Calculated properties

PBE+D3(BJ) run on Cu3Se2 [Cmm2], I atom occupying a Se lattice site (8-fold site), 1 in 12 (remark: doubtful: it includes the strain energy of another functional's geometry) finished: substitution energy = 0.16 eV
PBE run on (110)-oriented WMoGe4 surface [Cmme], 8.1 Å film (remark: doubtful: it includes the strain energy of another functional's geometry) finished: surface energy σ = 1.65 J m⁻²
LDA run on K2Se3 [Cc], Sb substituting for Se (5-fold site), 1 in 18 (remark: doubtful: the moment doesn't fit the electron count, so bands are partly filled on this k-mesh) finished: net magnetic moment of the simulation cell (spin only) = 0.840 Bohr magnetons, largest local spin magnetic moment μ_spin = 0.369 Bohr magnetons
PBEsol run on Pb7S5Te2 [P-1], Li atom occupying a Pb lattice site (next to 5 S and 1 Te), 1 in 14 finished: substitution energy = -0.49 eV
SevenNet-l3i5 (machine-learned potential) run on Si, Al on a lattice site, 1 in 32 finished: substitution energy = 0.25 eV
PBE run on Si4C3Ge [I-42m], P atom occupying a Si lattice site, 1 in 16 finished: unit cell dimension a = 4.704 Å, length of lattice vector c = 9.166 Å, mean distance between the dopant and its 3 nearest neighbours = 1.899 Å, change in cell volume per atom = -0.627 %
PBE run on InGaO3 [R32], H atom occupying an O lattice site (2-fold site), 4.17% H finished: unit cell dimension a = 5.362 Å, length of lattice vector c = 14.16 Å, mean distance between the dopant and its 2 nearest neighbours = 1.957 Å, change in cell volume per atom = 1.430 %
PBE run on SrCaMg4 [P63mc] finished: formation energy per atom = -0.10 eV/atom
r2SCAN run on SiGe5N8 [Cc], O atom occupying a N lattice site (site 6 of 8), 1 in 16 finished: substitution energy = -0.02 eV
PET-OMat-S (machine-learned potential) run on Ta2GeTe [Imm2] (remark: without LO-TO splitting) finished: maximum zone-center phonon frequency (no LO-TO splitting) = 242 cm⁻¹
AM05 run on CdO [Fm-3m], Cr atom occupying a Cd lattice site, 25% Cr (remark: doubtful: the moment doesn't fit the electron count, so bands are partly filled on this k-mesh) finished: net magnetic moment of the simulation cell (spin only) = 3.888 Bohr magnetons, largest local spin magnetic moment μ_spin = 3.736 Bohr magnetons
PBE0@PBE run on (11-20)-oriented MgZn2S2Se surface [P3m1], 5.9 Å film finished: calculated bandgap energy = 4.30 eV
PBEsol run on Ru2CuAl6 [C2/m] finished: volume = 13.8 Å3/atom
optB88-vdW run on TiMoS4 [P-6m2], neutral Ti self-interstitial, 24-atom cell, from the pure elements (remark: doubtful: it includes the strain energy of another functional's geometry) finished: ΔE_f = -1.96 eV
optB88-vdW run on TiSn2Se6 [P-3m1], In atom occupying a Sn lattice site, 1 in 8 (remark: doubtful) finished: net magnetic moment of the simulation cell (spin only) = 0.973 Bohr magnetons
PBEsol run on GaPO4 [C2221] finished: formation energy per atom = -2.17 eV/atom; vs experiment: GaPO4 (trigonal, P3121): formation enthalpy = -1413 kJ/mol, or -2.441 eV/atom